Calculated properties

At the DD-PBE0 on HSE06 geometries level, the Al_Ga–Mn_Ga pair in wurtzite gallium mononitride (charge 0, spin 2, about Cs symmetry, nucleus: Ga with 4 N at 1.94 to 1.95 Å, 3.2 Å from the atom with the most spin, mean of 2 alike) shows a Voronoi spin population of the atom of 0.011 electrons.
According to RPBE//rev-vdW-DF2, Ru(acac)2(CO)2 adsorbed on Al-terminated RuAl(100) precovered with 1.9 CH3CH(CH2)CH3 per nm² (1.61 nm² cell, acac: acetylacetonate) (remark: the same calculation in rev-vdW-DF2 missed its lab check on clean surfaces) has an E_ads (negative if bound) of -0.95 eV and an adsorption energy relative to that on the clean surface (positive = destabilized) of 1.24 eV.
At the HSE06 on r2SCAN geometries level, a Zn atom (neighbours O at 1.93, 2.08 and 2.09 Å; H at 1.63 and 2.19 Å; nearest metal Zn at 2.72 Å; 1.63 Å from the defect) at an O vacancy holding two H (charge 0; as two H on metals; the missing O was bonded to 4 Zn; nearest metals Zn at 2.0 Å, Zn at 2.1 Å, Zn at 2.4 Å, Zn at 2.8 Å and Zn at 2.9 Å) in amorphous ternary oxide containing gallium and zinc in a mole ratio of 1 to 5 (remark: such values missed their lab check; a learned potential made the glass; includes a lasting rearrangement of the glass) shows a C_Q (e²qQ/h) of ⁶⁷Zn of -23.0 MHz and an electric-field-gradient (EFG) asymmetry η of 0.75.
At the transition-state theory on HSE06//r2SCAN+rVV10 level, a single B adatom on monolayer 1T-HfS2 (remark: the same calculation in r2SCAN+rVV10 missed its lab check on barriers; the program warned about an electronic state; may depend on the cell and k-mesh; the prefactor is assumed, and may be tenfold off) shows a surface-diffusion hop rate per path, lowest-barrier direction, 25 °C of 2.7e+06 s⁻¹, a surface-diffusion hop rate per path, lowest-barrier direction, 100 °C of 6.5e+07 s⁻¹, a surface-diffusion hop rate per path, lowest-barrier direction, 250 °C of 2.6e+09 s⁻¹ and a surface-diffusion hop rate per path, lowest-barrier direction, 400 °C of 2.1e+10 s⁻¹.
At the rev-vdW-DF2 level, an ordered monolayer of the carboxylic acid C8H8O2 (R-COOH → RCOO* + H*, R = benzyl, H* on a surface anion) on bare α-Al2O3(0001) (2.56 molecules per nm², 1 per cell) (remark: this kind of calculation missed its lab check; such changes were mostly too negative) shows a change in work function after coating, taken as the vacuum-level step with band bending neglected of -1.44 eV.
At the PBEsol level, Mn migration along the Σ9 (114)[1-10] symmetrical tilt grain boundary in fcc Cu (remark: the same calculation in r2SCAN missed its lab check; may depend on the cell's width) shows a manganese interstitial or interstitialcy migration barrier in the [1-10] direction of 0.48 eV and a manganese interstitial or interstitialcy migration barrier in the [22-1] direction of 0.88 eV.
At the harmonic transition-state theory on RPBE//rev-vdW-DF2 level, the surface step CH3C(O)2CHC(CH2)O* + O* → CH3C(O)2CHC(CH)O* + OH* on the (100) face of iridium shows a log10 of the forward reaction rate per site in s⁻¹ at unit coverages and 200 °C of 0.5, a log10 of the forward reaction rate per site in s⁻¹ at unit coverages and 300 °C of 2.6, a log10 of the forward reaction rate per site in s⁻¹ at unit coverages and 400 °C of 4.2 and a log10 of the reverse rate coefficient in s⁻¹ per surface site at 300 °C, for unit coverages of the reacting species of 1.6.
According to LAK on r2SCAN geometries, Si3Ge (P-4m2) with N on 0.521% of the Si sites (1.9×10²⁰ cm⁻³) (ordered alloy, periodic array of neutral dopants, site beside 4 Si, at the undoped r2SCAN lattice, site symmetry m, no spin-orbit coupling) (remark: not checked against measurements; other states lie between the host-like edges) has a calculated bandgap shift upon doping, measured between the host-like band edges of 0.005 eV.
According to HSE06, Rh_Al in ordered Ga0.5Al0.5Sb (space group No. 115) (ordered alloy) has a Rh–Sb nearest-neighbour bond length for charge -2 of 2.56 Å and a Rh dopant offset from the lattice site at q = -2 of 0.17 Å.
According to r2SCAN on r2SCAN+rVV10 geometries, the adsorbed product of the step O-H* + SiH2(NEt2)2 → O-SiH2(NEt2)* + HNEt2 on (2×1)-reconstructed Si(100) surface with one Si–OH and one Si–H per dimer, all Si–OH on the same side of the row (surface concentration Γ = 0.85 nm⁻²) (remark: the surface is metastable, as it has a lower form; the product may have lower forms) has an adsorption-induced vacuum level shift ΔE_vac (relative to the surface without adsorbate) of -0.39 eV.
According to DD-r2SCAN, the F_O–N_O pair in rhombohedral lanthanum aluminium oxide (space group No. 167) (most favourable atomic arrangement for each defect charge) (remark: rough, as the host's stress is far from linear; not checked against measurements) has a defect relaxation volume for q = 0 of 3.1 Å^3, a strain derivative of the formation energy in charge state 0 under tensile biaxial strain in the (001) plane of -58 meV/%, a dE_f/dε for uniaxial stress ∥ [100] (ε > 0 in tension, q = 0, min. over orientations) of -43 meV/% and a highest slope of formation energy vs. tensile strain among defect orientations, uniaxial stress along [100], charge 0 of 34 meV/%.
At the PBEsol on HSE06 geometries level, Rh_Hf in baddeleyite-type hafnium(IV) oxide (spin-1/2 center with charge 0 and roughly C1 symmetry) shows an integrated spin density summed over all Hf sites of 0.02 electrons, an integrated spin density summed over all O sites of 0.35 electrons and an integrated spin density summed over all Rh sites of 0.63 electrons.